Computed values

Compound	Space group	System	Method	Result
Al₂CoRu₂	No. 139	-	PBEsol+DMFT	largest screened d-shell local moment in the paramagnetic phase 1.575 μ_B; maximum equal-time d-shell moment 1.923 μ_B; quasiparticle mass enhancement 1/Z 2.934
ordered Sn₁.₅GeSi₀.₅N₄	No. 160	neutral nitrogen vacancy (site 4 of 4), 56-atom supercell, referenced to the pure elements	MACE-MPA-0 (machine-learned potential)	ΔE_f 1.36 eV
RbLiCl2	Cmcm	-	HSEsol	calculated minimum direct energy gap 6.368 eV
Cs₂GeSeTe(010)	No. 11	d_slab = 8.8 Å	r²SCAN	calculated minimum direct energy gap 1.226 eV